First-principles data

According to DD-RSH-CAM, a palladium interstitial defect in ordered GeSe<sub>0.75</sub>S<sub>0.25</sub> (#2) (chemically ordered alloy) (remark: a lower state may be missing; a further charge may be stable; this method missed its lab check) has a lower end of the stable charge-state range of 0.00 e.

At the rev-vdW-DF2 level, the reaction HfCp2NCl* → HfCp2N* + Cl* on Hf/N-terminated HfN(100) (remark: this method puts whole depositions too far uphill; an adsorbate's ring lies on the surface, and has nearly left its metal) shows a reaction energy for separately adsorbed reactants and products of -0.47 eV.

At the HSE06 on r2SCAN geometries level, an O atom (bonded to 3 In; 3.04 Å from the defect) at an O vacancy (charge 0; the missing O was bonded to 3 In; nearest metals In at 1.6 Å, In at 2.2 Å, In at 2.6 Å, In at 2.8 Å and Ga at 3.0 Å) in amorphous In-Ga oxide (In:Ga = 3:1) (remark: such values missed their lab check; a learned potential made the glass) shows a nuclear quadrupole coupling constant C_Q of ¹⁷O of 4.90 MHz.

According to r2SCAN+rVV10, an O vacancy with 2 N in place of 2 O beside it near the interface of amorphous HfO2 on monolayer WS2 (1.1 Å into the a-HfO<sub>2</sub> from interface 1) (remark: one site in one model; a metastable level in HSE06; includes a wider rearrangement of the stack; the same calculation in HSE06 missed its lab check) has a trap level E<sub>t</sub>(+1/0) measured from E<sub>V</sub> of the WS<sub>2</sub> monolayer of 0.22 eV.

At the GGA-PBEsol level, the band of the symmetric Zn-O stretch of O bonded to Al and two Zn (one mode per cell) at the reacting site after the step AlMe2* → AlMe* + Me* (earlier: AlMe3 monomer dissociates at its bond to Me) on bare surface of amorphous InGaZnO<sub>4</sub> (lateral cell size 1.2 nm²) (remark: one small patch, and a learned potential made the glass; the product may have lower forms) shows an average length of the stretching bonds of 1.933 Å.

At the r2SCAN on HSE06 geometries level, the aluminum-titanium pair (Al<sub>Hf</sub>–Ti<sub>Hf</sub>) in ferroelectric orthorhombic hafnia (charge 0, spin 1/2, about C1 symmetry, nucleus: O with 1 Al at 2.01 Å, 2 Hf at 2.05 to 2.17 Å and 1 O at 2.26 Å, 2.26 Å from the atom with the most spin) (remark: a lower, rearranged state exists; the electron may be partly the host's own; in a test radical the isotropic part was over 25% off the all-electron value) shows an a<sub>iso</sub>(¹⁷O) of -66.5 MHz and a ¹⁷O anisotropic HFCC A<sub>aniso</sub> (A∥ = A<sub>iso</sub> + 2A_aniso) of -41.0 MHz.

At the r2SCAN+rVV10 level, tetragonal P42/nmc Hf<sub>0.75</sub>Zr<sub>0.25</sub>O<sub>2</sub> with Gd substituting 6.25% of the cation sites and charge-compensating vacancies on 1.56% of the O sites (stress-free, Hf<sub>23</sub>Zr<sub>7</sub>Gd<sub>2</sub>O<sub>63</sub> SQS supercell, one configuration) shows a mean Bader charge on Gd atoms of 2.22 e, a mean Bader charge on Hf atoms of 2.74 e, a mean Bader charge on Zr atoms of 2.69 e and a mean Bader charge on O atoms of -1.37 e.

According to r²SCAN, an O atom (neighbours Ga at 1.80 Å (which has 4 O), In at 2.10 Å (5 O), In at 2.16 Å (6 O)) in amorphous 3:2:1 indium-gallium-zinc oxide (defect-free quenched configuration #6) (remark: not checked against measurements; a learned potential made the glass) has an O 1s binding energy shift in the initial-state approximation, relative to the O mean in the pristine film of 0.04 eV.